Calculated properties

[DFT-PBEsol] OH-terminated α-cristobalite SiO2(101) with 4.9 single Si-OH groups per nm², band of the symmetric C-H stretch of CH3 bonded to C (2 modes per cell) at the reacting site after the step O-H* + Ru(EtCp)(dmpd) → O-Ru(dmpd)* + EtCpH (dmpd = 2,4-dimethylpentadienyl), 1.6 nm² surface cell (remark: not checked against measurements; the product may have lower forms; rough, from few k-points): absolute IR intensity A per cell (E ∥ surface, both directions summed) = 29 km/mol